Computed values

c-BN, Mg_B-Mg_B, lowest-energy configuration for each charge state by hybrid DFT (HSE06) (remark: the pair may not be bound; not checked against measurements) -> ε(-1/-2) − E_VBM at ΔV/V = -1.5% (hydrostatic) 1.911 eV, ε(-1/-2) − E_VBM at ΔV/V = +1.5% (hydrostatic) 1.856 eV, thermodynamic transition level -1/-2 above the valence band edge for -2% biaxial strain on (001), in the most stable defect orientation 1.891 eV, thermodynamic transition level -1/-2 above the valence band edge for +2% biaxial strain on (001), in the most stable defect orientation 1.671 eV, defect level E(-1/-2) − E_v in the most stable orientation, uniaxially stressed along [110] to -1% strain 1.915 eV, defect level E(-1/-2) − E_v in the most stable orientation, uniaxially stressed along [110] to +1% strain 1.865 eV
4H-SiC (P63mc), Si on C's site next to interstitial F, in its lowest form at each charge by hybrid DFT (HSE06) (remark: its two charges lie on unlike sites or axes; not checked against measurements) -> ε(+1/-1) − E_VBM at ΔV/V = -1.5% (hydrostatic) 1.574 eV, ε(+1/-1) − E_VBM at ΔV/V = +1.5% (hydrostatic) 1.542 eV, (+1/-1) charge transition level above the VBM at -2% biaxial strain in the (001) plane 1.595 eV, (+1/-1) charge transition level above the VBM at +2% biaxial strain in the (001) plane 1.348 eV, defect level E(+1/-1) − E_v in the most stable orientation, uniaxially stressed along [100] to -1% strain 1.511 eV, defect level E(+1/-1) − E_v in the most stable orientation, uniaxially stressed along [100] to +1% strain 1.504 eV
alpha-quartz SiO2, Ga_Si-Ga_Si, lowest-energy configuration for each charge state by hybrid DFT (HSE06) (remark: the supercell may bias an open shell's anisotropy; not checked against measurements) -> ε(0/-1) − E_VBM at ΔV/V = -1.5% (hydrostatic) 1.449 eV, ε(0/-1) − E_VBM at ΔV/V = +1.5% (hydrostatic) 1.489 eV, (0/-1) charge transition level above the VBM at -2% biaxial strain in the (001) plane 1.360 eV, (0/-1) charge transition level above the VBM at +2% biaxial strain in the (001) plane 1.567 eV, defect level E(0/-1) − E_v in the most stable orientation, uniaxially stressed along [100] to -1% strain 1.470 eV, defect level E(0/-1) − E_v in the most stable orientation, uniaxially stressed along [100] to +1% strain 1.493 eV
zinc blende GaP, Ru_Ga center, lowest-energy configuration for each charge state by hybrid DFT (HSE06) (remark: the spin is unsure; not checked against measurements) -> ε(0/-1) − E_VBM at ΔV/V = -1.5% (hydrostatic) 1.380 eV, ε(0/-1) − E_VBM at ΔV/V = +1.5% (hydrostatic) 1.364 eV, thermodynamic transition level 0/-1 above the valence band edge for -2% biaxial strain on (001), in the most stable defect orientation 1.332 eV, thermodynamic transition level 0/-1 above the valence band edge for +2% biaxial strain on (001), in the most stable defect orientation 1.161 eV, defect level E(0/-1) − E_v in the most stable orientation, uniaxially stressed along [110] to -1% strain 1.296 eV, defect level E(0/-1) − E_v in the most stable orientation, uniaxially stressed along [110] to +1% strain 1.364 eV
CuAu-type In0.5Ga0.5As, Te_As-V_In, chemically ordered alloy, most stable configuration at every charge state by hybrid DFT (HSE06) (remark: not checked against measurements) -> ε(-1/-2) − E_VBM at ΔV/V = -1.5% (hydrostatic) 0.454 eV, ε(-1/-2) − E_VBM at ΔV/V = +1.5% (hydrostatic) 0.449 eV, (-1/-2) charge transition level above the VBM at -2% biaxial strain in the (001) plane 0.482 eV, thermodynamic transition level (-1/-2) relative to the valence band maximum, uniaxial stress along [100] (tetragonal axes) giving -1% strain, energetically preferred orientation 0.450 eV, thermodynamic transition level (-1/-2) relative to the valence band maximum, uniaxial stress along [100] (tetragonal axes) giving +1% strain, energetically preferred orientation 0.437 eV
diamond cubic Si (Fd-3m, no. 227), Pt_Si-F_i, lowest-energy configuration for each charge state by hybrid DFT (HSE06) (remark: a charge isn't stable at this strain) -> ε(0/-1) − E_VBM at ΔV/V = -1.5% (hydrostatic) 0.683 eV, thermodynamic transition level 0/-1 above the valence band edge for -2% biaxial strain on (001), in the most stable defect orientation 0.462 eV, defect level E(0/-1) − E_v in the most stable orientation, uniaxially stressed along [110] to -1% strain 0.559 eV
diamond-cubic Ge (Fd-3m, no. 227), As_Ge-Bi_Ge, lowest-energy configuration for each charge state by hybrid DFT (HSE06) (remark: the pair may not be bound) -> ε(+2/0) − E_VBM at ΔV/V = -1.5% (hydrostatic) 0.278 eV, ε(+2/0) − E_VBM at ΔV/V = +1.5% (hydrostatic) 0.306 eV, thermodynamic transition level +2/0 above the valence band edge for -2% biaxial strain on (001), in the most stable defect orientation 0.159 eV, thermodynamic transition level +2/0 above the valence band edge for +2% biaxial strain on (001), in the most stable defect orientation 0.131 eV, defect level E(+2/0) − E_v in the most stable orientation, uniaxially stressed along [110] to -1% strain 0.211 eV, defect level E(+2/0) − E_v in the most stable orientation, uniaxially stressed along [110] to +1% strain 0.248 eV
wurtzite GaN, Sn_Ga-V_N, lowest-energy configuration for each charge state by hybrid DFT (HSE06) (remark: not checked against measurements) -> ε(+1/0) − E_VBM at ΔV/V = -1.5% (hydrostatic) 2.581 eV, ε(+1/0) − E_VBM at ΔV/V = +1.5% (hydrostatic) 2.605 eV, (+1/0) charge transition level above the VBM at +2% biaxial strain in the (001) plane 2.542 eV, defect level E(+1/0) − E_v in the most stable orientation, uniaxially stressed along [100] to -1% strain 2.509 eV, defect level E(+1/0) − E_v in the most stable orientation, uniaxially stressed along [100] to +1% strain 2.580 eV
wurtzite AlN, Hf_Al-Zr_Al, lowest-energy configuration for each charge state by hybrid DFT (HSE06) (remark: its two charges lie on unlike sites or axes; not checked against measurements) -> ε(+1/0) − E_VBM at ΔV/V = -1.5% (hydrostatic) 4.162 eV, ε(+1/0) − E_VBM at ΔV/V = +1.5% (hydrostatic) 4.169 eV, (+1/0) charge transition level above the VBM at -2% biaxial strain in the (001) plane 4.613 eV, (+1/0) charge transition level above the VBM at +2% biaxial strain in the (001) plane 3.796 eV, defect level E(+1/0) − E_v in the most stable orientation, uniaxially stressed along [100] to -1% strain 4.269 eV, defect level E(+1/0) − E_v in the most stable orientation, uniaxially stressed along [100] to +1% strain 4.107 eV
monoclinic ZrO2, Ca_Zr-Nb_Zr, lowest-energy configuration for each charge state by hybrid DFT (HSE06) (remark: the supercell may bias an open shell's anisotropy; its two charges lie on unlike sites or axes; not checked against measurements) -> ε(-1/-2) − E_VBM at ΔV/V = -1.5% (hydrostatic) 4.308 eV, ε(-1/-2) − E_VBM at ΔV/V = +1.5% (hydrostatic) 4.240 eV, (-1/-2) charge transition level above the VBM at -2% biaxial strain in the (001) plane 4.482 eV, (-1/-2) charge transition level above the VBM at +2% biaxial strain in the (001) plane 4.102 eV, thermodynamic transition level ε(-1/-2) relative to the valence band maximum, uniaxial stress along [100] giving -1% strain 4.317 eV, thermodynamic transition level ε(-1/-2) relative to the valence band maximum, uniaxial stress along [100] giving +1% strain 4.212 eV
hexagonal La2O3 (P-3m1, no. 164), Hf_La-Y_La, lowest-energy configuration for each charge state by hybrid DFT (HSE06) (remark: the supercell may bias an open shell's anisotropy; its two charges lie on unlike sites or axes; not checked against measurements) -> ε(+1/0) − E_VBM at ΔV/V = -1.5% (hydrostatic) 4.903 eV, ε(+1/0) − E_VBM at ΔV/V = +1.5% (hydrostatic) 4.792 eV, (+1/0) charge transition level above the VBM at -2% biaxial strain in the (001) plane 4.865 eV, defect level E(+1/0) − E_v in the most stable orientation, uniaxially stressed along [100] to -1% strain 4.804 eV, defect level E(+1/0) − E_v in the most stable orientation, uniaxially stressed along [100] to +1% strain 4.802 eV
sinoite (Si2N2O), B_Si-O_N, lowest-energy configuration for each charge state by hybrid DFT (HSE06) (remark: the pair may not be bound; not checked against measurements) -> ε(0/-2) − E_VBM at ΔV/V = -1.5% (hydrostatic) 5.748 eV, ε(0/-2) − E_VBM at ΔV/V = +1.5% (hydrostatic) 5.641 eV, (0/-2) charge transition level above the VBM at +2% biaxial strain in the (001) plane 5.473 eV, thermodynamic transition level ε(0/-2) relative to the valence band maximum, uniaxial stress along [100] giving -1% strain 5.729 eV, thermodynamic transition level ε(0/-2) relative to the valence band maximum, uniaxial stress along [100] giving +1% strain 5.643 eV
bixbyite In2O3, Zr_In-O_i, lowest-energy configuration for each charge state by hybrid DFT (HSE06) (remark: not checked against measurements) -> ε(+1/-1) − E_VBM at ΔV/V = -1.5% (hydrostatic) 2.080 eV, ε(+1/-1) − E_VBM at ΔV/V = +1.5% (hydrostatic) 2.079 eV, thermodynamic transition level +1/-1 above the valence band edge for -2% biaxial strain on (001), in the most stable defect orientation 2.081 eV, thermodynamic transition level +1/-1 above the valence band edge for +2% biaxial strain on (001), in the most stable defect orientation 2.068 eV, defect level E(+1/-1) − E_v in the most stable orientation, uniaxially stressed along [110] to -1% strain 2.070 eV, defect level E(+1/-1) − E_v in the most stable orientation, uniaxially stressed along [110] to +1% strain 2.076 eV
ordered Hf0.5Zr0.5O2 (Pc, no. 7), La_Zr-H_i, chemically ordered alloy, most stable configuration at every charge state by hybrid DFT (HSE06) (remark: not checked against measurements) -> ε(0/-2) − E_VBM at ΔV/V = -1.5% (hydrostatic) 3.877 eV, ε(0/-2) − E_VBM at ΔV/V = +1.5% (hydrostatic) 3.858 eV, (0/-2) charge transition level above the VBM at -2% biaxial strain in the (001) plane 3.761 eV, (0/-2) charge transition level above the VBM at +2% biaxial strain in the (001) plane 3.950 eV, thermodynamic transition level ε(0/-2) relative to the valence band maximum, uniaxial stress along [100] giving -1% strain 3.833 eV, thermodynamic transition level ε(0/-2) relative to the valence band maximum, uniaxial stress along [100] giving +1% strain 3.891 eV
beta-Ga2O3 (C2/m), Ge on Ga's site next to Zn on Ga's site, in its lowest form at each charge by hybrid DFT (HSE06) (remark: the pair may not be bound; the supercell may bias an open shell's anisotropy; not checked against measurements) -> ε(+2/+1) − E_VBM at ΔV/V = -1.5% (hydrostatic) 0.278 eV, ε(+2/+1) − E_VBM at ΔV/V = +1.5% (hydrostatic) 0.329 eV, (+2/+1) charge transition level above the VBM at -2% biaxial strain in the (001) plane 0.242 eV, (+2/+1) charge transition level above the VBM at +2% biaxial strain in the (001) plane 0.261 eV, thermodynamic transition level ε(+2/+1) relative to the valence band maximum, uniaxial stress along [100] giving -1% strain 0.308 eV, thermodynamic transition level ε(+2/+1) relative to the valence band maximum, uniaxial stress along [100] giving +1% strain 0.295 eV
α-Al2O3 (R-3c), Si on Al's site next to Zn on Al's site, in its lowest form at each charge by hybrid DFT (HSE06) (remark: the pair may not be bound; its two charges lie on unlike sites or axes; not checked against measurements) -> ε(0/-2) − E_VBM at ΔV/V = -1.5% (hydrostatic) 7.563 eV, ε(0/-2) − E_VBM at ΔV/V = +1.5% (hydrostatic) 7.248 eV, (0/-2) charge transition level above the VBM at -2% biaxial strain in the (001) plane 7.724 eV, (0/-2) charge transition level above the VBM at +2% biaxial strain in the (001) plane 6.845 eV, defect level E(0/-2) − E_v in the most stable orientation, uniaxially stressed along [100] to -1% strain 7.453 eV, defect level E(0/-2) − E_v in the most stable orientation, uniaxially stressed along [100] to +1% strain 7.296 eV
bixbyite Y2O3, Al_Y-F_O, lowest-energy configuration for each charge state by hybrid DFT (HSE06) (remark: the supercell may bias an open shell's anisotropy; not checked against measurements) -> ε(+1/0) − E_VBM at ΔV/V = -1.5% (hydrostatic) 5.042 eV, thermodynamic transition level +1/0 above the valence band edge for -2% biaxial strain on (001), in the most stable defect orientation 5.033 eV, defect level E(+1/0) − E_v in the most stable orientation, uniaxially stressed along [110] to -1% strain 4.999 eV, defect level E(+1/0) − E_v in the most stable orientation, uniaxially stressed along [110] to +1% strain 4.989 eV
monoclinic HfO2 (P21/c), Sc on Hf's site next to Sc on Hf's site, in its lowest form at each charge by hybrid DFT (HSE06) (remark: the pair may not be bound; its two charges lie on unlike sites or axes; not checked against measurements) -> ε(0/-2) − E_VBM at ΔV/V = -1.5% (hydrostatic) 1.285 eV, ε(0/-2) − E_VBM at ΔV/V = +1.5% (hydrostatic) 1.247 eV, (0/-2) charge transition level above the VBM at -2% biaxial strain in the (001) plane 1.350 eV, (0/-2) charge transition level above the VBM at +2% biaxial strain in the (001) plane 1.231 eV, thermodynamic transition level ε(0/-2) relative to the valence band maximum, uniaxial stress along [100] giving -1% strain 1.292 eV, thermodynamic transition level ε(0/-2) relative to the valence band maximum, uniaxial stress along [100] giving +1% strain 1.233 eV
wurtzite BeO, Li_Be-V_Be, lowest-energy configuration for each charge state by hybrid DFT (HSE06) (remark: the pair may not be bound; not checked against measurements) -> ε(-1/-2) − E_VBM at ΔV/V = -1.5% (hydrostatic) 2.463 eV, ε(-1/-2) − E_VBM at ΔV/V = +1.5% (hydrostatic) 2.406 eV, (-1/-2) charge transition level above the VBM at -2% biaxial strain in the (001) plane 2.579 eV, (-1/-2) charge transition level above the VBM at +2% biaxial strain in the (001) plane 2.195 eV, defect level E(-1/-2) − E_v in the most stable orientation, uniaxially stressed along [100] to -1% strain 2.482 eV, defect level E(-1/-2) − E_v in the most stable orientation, uniaxially stressed along [100] to +1% strain 2.413 eV